DFT results

tetragonal PaTc₂Al (space group P4/mmm) was studied in r2SCAN, where its Im ε_inter at ħω = 3 eV equals 24 and its Im ε_inter at ħω = 5 eV equals 15.

Rh2Se3 (space group R-3c) was studied in r2SCAN, where its Im ε_inter at ħω = 0.5 eV equals 5.2, its Im ε_inter at ħω = 0.75 eV equals 6.9, its Im ε_inter at ħω = 1 eV equals 22, its Im ε_inter at ħω = 1.25 eV equals 26, its Im ε_inter at ħω = 1.5 eV equals 24 and its Im ε_inter at ħω = 2 eV equals 21.